We ran r²SCAN+D4 on Cd3MgZn2O6 (10-10) (space group P31m) (film 5.1 angstroms in thickness) (remark: doubtful: it includes the strain energy of another functional's geometry) and found that its surface energy is 1.03 J/m2.
When Hf3AlN (110) (space group Cmcm) (film 12.6 angstroms in thickness) is calculated with PBEsol, the surface energy is 2.47 J/m2.
When CaIn2 (11-20) (space group P63/mmc) (film 7.3 angstroms in thickness) is calculated with LDA (remark: doubtful: it includes the strain energy of another functional's geometry), the surface energy is 0.99 J/m2.
We ran WC on Si2CGe (11-20) (space group P3m1) (film 5.1 angstroms in thickness) and found that its surface energy is 0.79 J/m2.
When Mg2ZnPd (110) (space group Fm-3m) (film 9.1 angstroms in thickness) is calculated with r2SCAN (remark: doubtful: it includes the strain energy of another functional's geometry), the surface energy is 1.03 J/m2.
When the (111) surface of Al (space group Fm-3m) (6.9 Å film) is calculated with LDA (remark: doubtful: it includes the strain energy of another functional's geometry), the surface energy is 0.95 J/m2. In experiments on Al (Fm-3m), the mean surface energy is 0.98 J/m² (crystal-vapor).
We ran PBEsol on CoNiGeSi (010) (space group Pmc21) (film 11.6 angstroms in thickness) and found that its surface energy is 2.41 J/m2.
We ran PBE on O3-KCrS2 (11-20) (film 3.6 angstroms in thickness) and found that its surface energy is 0.36 J/m2.
We ran LDA on the (100) surface of TaRuO4 (space group Cmmm) (12.8 Å film) and found that its surface energy is 1.59 J/m2.
We ran r2SCAN on α-GeTe (11-20) (film 8.4 angstroms in thickness) (remark: doubtful: it includes the strain energy of another functional's geometry) and found that its surface energy is 0.25 J/m2.
When TiTaCo2Si2 (100) (space group Pmn21) (film 5.5 angstroms in thickness) is calculated with PBEsol, the surface energy is 3.05 J/m2.
When corundum-type Ga2O3 (0001) (film 4.5 angstroms in thickness) is calculated with PBEsol, the surface energy is 1.19 J/m2.